Calculated properties

Compound & Symmetry & Case & Theory & Remark & Result \\
\hline
gas-phase reaction MoO2Br2 + Si(OSiH3)3 → MoO2Br + SiBr(OSiH3)3 & - & second reactant: a molecular model of an E′ centre, which is a threefold Si with an unpaired electron; surface modeled: silica & ωB97M-V//ωB97X-D3(BJ) & - & Eckart transmission coefficient for the highest-energy transition state at 100 °C 1; Eckart transmission coefficient for the highest-energy transition state at 200 °C 1; Eckart transmission coefficient for the highest-energy transition state at 300 °C 1; Eckart transmission coefficient for the highest-energy transition state at 400 °C 1 \\
PF$_3$⁻ + RuH$_2$(PF$_3$)$_3$ fragmentation channel in DEA to gaseous RuH$_2$(PF$_3$)$_4$ & - & - & B2GP-PLYP-D3(BJ)//ωB97X-D3(BJ) & not checked against measurements & thermochemical threshold E$_{th}$(0 K) 2.41 eV \\
Cl-atom loss on electron ionization of gaseous InCl(PH$_3$) (products: In(PH$_3$)⁺ + Cl + 2 e⁻) & - & - & B2GP-PLYP-D3(BJ)//ωB97X-D3(BJ) & not checked against measurements & thermochemical threshold E$_{th}$(0 K) 9.60 eV \\
wurtzite AlN & P63mc & C migration by the vacancy mechanism, path: the lowest for long-range travel within one plane, on N's site, paired with a vacancy of N, charge 0 & DFT-r2SCAN & a rival form or path lies close; a doubtful electronic state; not checked against measurements & migration barrier at a hydrostatic volumetric strain of -1.5% 5.081 eV; migration barrier at a hydrostatic volumetric strain of +1.5% 4.886 eV; diffusion barrier at -2% equibiaxial strain in the (001) plane 4.997 eV; diffusion barrier at +2% equibiaxial strain in the (001) plane 4.858 eV; minimum hopping barrier among orientations at ε = -1% under uniaxial stress σ ∥ [100] 4.965 eV; minimum hopping barrier among orientations at ε = +1% under uniaxial stress σ ∥ [100] 4.949 eV \\
low-cristobalite SiO$_2$(101) surface with 4.9 Cl per 100 Å² & - & etch step (*O)3SiCl + HF(g) + HF(g) → (*O)3SiF + HCl(g) + HF(g) (HF replacing Cl, with a second HF as the proton's relay), simulation cell of 1.63 nm² & RPBE//r2SCAN+rVV10 & not checked against measurements & energy of co-adsorption of both molecules prior to reaction (exothermic negative) 0.00 eV; reaction energy from separated reactants to separated products -0.58 eV; energy of the adsorbed products relative to the separated reactants -0.52 eV; ΔE for desorbing both volatile reaction products -0.06 eV \\
bcc W(110) / 4 atomic planes of Mo2N (fcc metal with ordered N in half of its octahedral holes)(001) / bcc W(110) junction & - & written from the bottom layer up, lattice-matched with 8:3:8 surface cells, strains up to 2.7%, close-packed rows misoriented by 8° at the lower interface and 8° at the upper & PBEsol + SOC + Landauer transport & the same calculation in r2SCAN missed its lab check on sharp joins of pure metals; an idealized interface; a layer is distorted or partly rebuilt & resistance–area product (RA) 2.89 fΩ m²; electron reflection coefficient R (mean) 69.3 %; specific Landauer conductance (per unit area) 0.2400 ×10¹⁵ S/m² \\
wurtzite GaN & - & Ge replacing Ga paired with an interstitial H atom, charge 0, Cs symmetry, atom: the defect's H, with 1 Ge and 2 Ga as neighbours & DFT-r2SCAN & - & largest principal self-force constant with all other atoms frozen 10.7 eV/Å²; on-site IFC (intermediate axis, other atoms fixed) 6.85 eV/Å²; smallest eigenvalue of the on-site force-constant matrix with all other atoms held fixed 5.71 eV/Å²; harmonic zero-point energy difference (H minus D) 77 meV \\
the gas-phase reaction BrF3 → BrF2 + F & - & - & PBE0-D3(BJ) & - & reactant Br-F distance to the leaving group 1.810 Å; summed Wiberg-Mayer bond order to the departing ligand 0.57; relaxed bond stiffness (inverse compliance) of the bond being cleaved 323 N/m; q$_{Bader}$(leaving ligand) in the reactant -0.57 e; bond snapping energy (electronic, unrelaxed fragments) 322 kJ mol⁻¹ \\
gaseous WO2F & - & name: fluorodioxotungsten & ωB97M-V without VV10//ωB97X-D3(BJ) & - & net dipole moment 2.23 D \\
free pair of neutral neon and chromium atoms & - & lowest-energy electronic solution found, head-on encounter, energy as E$_{CM}$ & scalar-relativistic ωB97M-V & not checked against measurements & distance of closest approach r$_0$ at E = 1000 eV 0.402 Å; distance of closest approach r$_0$ at E = 3000 eV 0.2507 Å \\
cristobalite-like GeSe$_2$ & I$\bar{4}$2d & interstitial Mg atom & r2SCAN+rVV10 & - & Bader charge on Mg for defect charge state q = +2 1.65 e; Bader charge on Mg for defect charge state q = 0 1.65 e \\
bare Mo(110) surface & - & reaction [C5H7O2]* + Hf(NMe2)4 → NMe2* + [C5H7O2]Hf(NMe2)3* (Hf(NMe2)4 = tetrakis(dimethylamido)hafnium) at a full inhibitor layer of acetylacetone (enol) (bound by Hacac → C5H7O2* + ½ H2; 3.3 per nm²), lateral cell area 1.54 nm², under 10 Pa of gas & transition-state theory on r2SCAN+rVV10 & not checked against measurements; a higher saddle may lie on the way; an unconfirmed saddle; with estimated vibrations & log10 of the forward prefactor in s⁻¹ at 250 °C, with the adsorbed state as the initial state 9.1; log10 of the first-order rate constant for reaction of the adsorbed species, in s⁻¹, at 250 °C -17.6 \\
gaseous ZrCp(NMe2) & - & name: (cyclopentadienyl)(dimethylamido)zirconium & ωB97X-D3(BJ) & - & ZPE correction 4.499 eV \\
pristine Ru(0001) & - & Cl atom (in Cl3W; bonded to W, and to Ru of the surface) of the adsorbed product of the step WCl4* → WCl3* + Cl* (earlier: WCl5 dissociates at its bond to Cl), adsorbed at a surface density of 0.99 × 10¹⁴ per cm² & r2SCAN+rVV10 & the product may have lower forms & Cl-W bond distance 2.34 Å; adsorbate–surface Cl–Ru bond length 2.49 Å; z coordinate relative to the highest non-hydrogen atom of the slab without adsorbate 2.6 Å \\
bare Si(100), with buckled dimers (p(2×2)) & - & N atom (bonded to 2 H and C, and to Si of the surface) of intact adsorbed tBuNH2, coverage 0.85 per nm² & r2SCAN ΔSCF on r2SCAN+rVV10 geometries & not checked against measurements & core-level N 1s binding-energy shift (relative to N bonded to 2 H and C in gaseous tBuNH2) 1.45 eV; initial-state part of the N 1s shift (relative to N bonded to 2 H and C in gaseous tBuNH2) 4.01 eV; final-state (screening) part of the N 1s shift (relative to N bonded to 2 H and C in gaseous tBuNH2) -2.56 eV \\
amorphous InGaZnO4 of low density (5.53 g/cm³) & - & O atom (bonded to 1 In, 2 Ga and 1 Zn; 3.97 Å from the defect) at an O vacancy holding two H (charge 0; as two H on metals; the missing O was bonded to 2 In and 1 Zn; nearest metals In at 2.0 Å, Zn at 2.1 Å, In at 2.1 Å, Zn at 3.6 Å and Zn at 3.6 Å) & LAK on r2SCAN geometries & such values missed their lab check; a learned potential made the glass & C_Q(¹⁷O) 3.71 MHz \\